Calculated properties

first intermediate in the aqueous cleavage of the Si-H bond of SiH(NH2)2-H (a cluster model of hydrogen-rich nitride or polysilazane) by water, 3 further explicit waters, in pure water, associative path; at this point: adduct by ωB97M-V/SMD//B3LYP-D4 → Wiberg bond order (WBO) of the silicon–hydrogen bond to the leaving group 0.85, IAO partial charge of the central Si 1.27 e, charge of the departing H atom in the intrinsic atomic orbital basis -0.23 e, Wiberg index of the Si–O bond just formed 0.44
second transition state in the aqueous oxidation of the Si-H bond of Si(SiH3)3-H (a cluster model of silicon) by H2O2, 1 further explicit water, etchant at 1 mol/L, multistep oxidation; at this point: H-O forms, Si-H breaks and O-O breaks by ωB97M-V/SMD//B3LYP-D4 → Wiberg bond order (WBO) of the silicon–hydrogen bond to the leaving group 0.75, IAO partial charge of the central Si 0.32 e, charge of the departing H atom in the intrinsic atomic orbital basis -0.12 e
the first transition state in the aqueous oxidation of the Si-H bond of Si(OSiH3)2(SiH3)-H (a cluster model of silicon's native oxide) by H2O2 with NH3, 3 further explicit waters, etchant at 1 mol/L, its parts already together, multistep oxidation; at this point: Si-O forms and H transfer by ωB97M-V/SMD//B3LYP-D4 → Wiberg bond order (WBO) of the silicon–hydrogen bond to the leaving group 0.88, IAO partial charge of the central Si 1.22 e, charge of the departing H atom in the intrinsic atomic orbital basis -0.18 e, Si-O WBO (bond being formed) 0.10
second transition state in the aqueous cleavage of the Si-H bond of SiF3-H by NH2O⁻, 3 further explicit waters, etchant at 1 mol/L, associative path; at this point: Si-O forms by ωB97M-V/SMD//B3LYP-D4 → Wiberg bond order (WBO) of the silicon–hydrogen bond to the leaving group 0.78, IAO partial charge of the central Si 1.75 e, charge of the departing H atom in the intrinsic atomic orbital basis -0.29 e, Si-O WBO (bond being formed) 0.06
third intermediate in the aqueous cleavage of the Si-H bond of SiH2(NH2)-H (a cluster model of hydrogen-rich nitride or polysilazane) by F⁻, 3 further explicit waters, etchant at 1 mol/L, associative path; at this point: adduct by ωB97M-V/SMD//B3LYP-D4 → Wiberg bond order (WBO) of the silicon–hydrogen bond to the leaving group 0.78, IAO partial charge of the central Si 1.06 e, charge of the departing H atom in the intrinsic atomic orbital basis -0.32 e
the second transition state in the aqueous oxidation of the Si-H bond of SiF3-H by H2SO5, 3 further explicit waters, etchant at 1 mol/L, its parts already together, multistep oxidation; at this point: H-O forms, Si-H breaks, O-O breaks and H transfer by ωB97M-V/SMD//B3LYP-D4 → Wiberg bond order (WBO) of the silicon–hydrogen bond to the leaving group 0.56, IAO partial charge of the central Si 1.86 e, charge of the departing H atom in the intrinsic atomic orbital basis -0.16 e
first transition state in the aqueous cleavage of the Si-H bond of Si(OH)-H on an edge of a ten-atom cage cut from silicon and capped with H, as on a (100) face (a cluster model of silicon) by HF with H3O⁺, 3 further explicit waters, etchant at 1 mol/L, its parts already together, associative path; at this point: Si-F forms and H transfer by ωB97M-V/SMD//B3LYP-D4 → Wiberg bond order (WBO) of the silicon–hydrogen bond to the leaving group 0.93, IAO partial charge of the central Si 0.65 e, charge of the departing H atom in the intrinsic atomic orbital basis -0.12 e, Si-F WBO (bond being formed) 0.17
the transition state in the aqueous cleavage of the Si-H bond of Si(OH)-H on an edge of a ten-atom cage cut from silicon and capped with H, as on a (100) face (a cluster model of silicon) by acid hydrolysis with H3O⁺, 3 further explicit waters, etchant at 1 mol/L, direct path with no adduct; at this point: Si-O forms, Si-H breaks and H transfer by ωB97M-V/SMD//B3LYP-D4 → Wiberg bond order (WBO) of the silicon–hydrogen bond to the leaving group 0.45, IAO partial charge of the central Si 0.92 e, charge of the departing H atom in the intrinsic atomic orbital basis -0.27 e, Si-O WBO (bond being formed) 0.40
transition state in the aqueous cleavage of the Si-H bond of Si-H at a corner of a ten-atom cage cut from silicon and capped with H, as on a (111) face (a cluster model of silicon) by HF with H3O⁺, 3 further explicit waters, etchant at 1 mol/L, its parts already together, direct path with no adduct; at this point: Si-F forms, Si-H breaks and H transfer by ωB97M-V/SMD//B3LYP-D4 → Wiberg bond order (WBO) of the silicon–hydrogen bond to the leaving group 0.43, IAO partial charge of the central Si 0.51 e, charge of the departing H atom in the intrinsic atomic orbital basis -0.26 e, Si-F WBO (bond being formed) 0.45